Formula, Case, Functional, Remark, Result
"GaN(10-10) with one NH2 on each top Ga and one H on each top N, after adsorption of 4.1 HCl per nm²", "reaction HCl(g) → HCl(surface, split or whole), 0.99 nm^2 surface supercell", RPBE//r²SCAN+rVV10, not checked against measurements, "avg. reaction energy, zero to current coverage -0.99 eV; incremental reaction energy, averaged from 2.0 per nm² up to this coverage -0.86 eV"
"β-Si3N4(0001) terminated with 6.0 NH2 and 6.0 NH per nm², at an adsorbed HF coverage of 5.3 per nm²", "reaction HF(g) → HF(surface, split or whole), 1.50 nm^2 surface supercell", r²SCAN+rVV10, not checked against measurements, "avg. reaction energy, zero to current coverage -1.31 eV; incremental reaction energy, averaged from 4.0 per nm² up to this coverage -1.48 eV"
"partially Cl-substituted Ge(100)-(2×1):H (one H per dimer atom, 3.1 H nm⁻² exchanged for Cl)", "reaction H(surface) + HCl(g) → Cl(surface) + H2(g), 1.28 nm^2 surface supercell", rev-vdW-DF2//r²SCAN+rVV10, r2SCAN+rVV10 missed its lab check on metals, "avg. reaction energy, zero to current coverage -0.71 eV; incremental reaction energy, averaged from 1.6 per nm² up to this coverage -0.67 eV"
"HCl-covered Si(111):H (one H atop each top-layer Si atom, 2.6 adsorbed HCl per nm²)", "reaction HCl(g) → HCl(surface, split or whole), 1.15 nm^2 surface supercell", (RPA+rSE)@PBEsol//r²SCAN+rVV10, "r2SCAN+rVV10 missed its lab check on metals; a rebuilt layer, which a real surface needn't reach", "avg. reaction energy, zero to current coverage -0.69 eV"
"α-cristobalite SiO2(101) in reconstructed form, with surface NH2, after F substitution of 3.7 NH2 per nm²", "reaction NH2(surface) + 1/2 F2(g) → F(surface) + 1/2 N2(g) + H2(g), 1.63 nm^2 surface supercell", rev-vdW-DF2//r²SCAN+rVV10, "not checked against measurements; the surface is metastable, as it has a lower form", "avg. reaction energy, zero to current coverage -2.62 eV"